First-principles data

Y2ZnAl3 (space group Fmmm), neutral Y vacancy (next to 8 Al, 2 Y and 4 Zn), 36-atom cell, from the pure elements
functional: SOGGA
remark: doubtful: it includes the strain energy of another functional's geometry
E_form: 3.56 eV

Sr2ZnGa3Al4 (space group P-4m2), neutral Sr vacancy, 40-atom cell, from the pure elements
functional: SevenNet-0 (machine-learned potential)
E_form: 2.13 eV

TaPt2S2Se4 (space group No. 8), neutral Pt vacancy (next to 1 S and 5 Se), pure-element reservoirs, 27-atom supercell
functional: PET-OMat-S (machine-learned potential)
remark: doubtful: it includes the strain energy of another functional's geometry
E_form: 1.75 eV

LiMgPtSb (space group No. 216), neutral Pt-on-Sb antisite, pure-element reservoirs, 32-atom supercell
functional: LAK
remark: doubtful: it includes the strain energy of another functional's geometry
E_form: -0.64 eV

ZrCu5Al7 (space group C2), neutral Al-on-Cu antisite (next to 6 Al and 4 Cu), 26-atom cell, from the pure elements
functional: r²SCAN
E_form: 0.61 eV

Sc3In2AlN6 (space group No. 10), neutral In vacancy, pure-element reservoirs, 24-atom supercell
functional: optB86b-vdW
remark: doubtful: it includes the strain energy of another functional's geometry
E_form: 4.14 eV

CaY2Cu2Al7 (space group No. 12), neutral Al vacancy (7-fold site), pure-element reservoirs, 36-atom supercell
functional: HSE06
remark: doubtful: it includes the strain energy of another functional's geometry
E_form: 2.14 eV

SrAuZn2Ga (space group No. 107), neutral Ga interstitial, pure-element reservoirs, 25-atom supercell
functional: HSE06
remark: doubtful: it includes the strain energy of another functional's geometry
E_form: 1.43 eV